First-principles data

| crystal | symmetry | functional | real permittivity ε′ at 633 nm | ε2 at 633 nm |
|---|---|---|---|---|
| La2PtGa10 | I4/mmm | DFT (r2SCAN) | -3.4 | 30 |
| CrIr5 | Cmmm | DFT (r2SCAN) | -11 | 42 |
| Y3NiPt2 | P21/m | DFT (r2SCAN) | -2.5 | 17 |
| MgFePt2 | P4/mmm | DFT (r2SCAN) | -0.63 | 37 |
| Sn₂Ti₃ScC₂ | P3m1 | DFT (r2SCAN) | 3.9 | 20 |
| Pt9Sn2Bi | P4/mmm | DFT (r2SCAN) | 16 | 45 |
| Zn₂CuHf | F4̄3m | DFT (r2SCAN) | -1.8 | 21 |
| IrLa₄Te₃ | Cmmm | r²SCAN+rVV10 | 7.9 | 3.9 |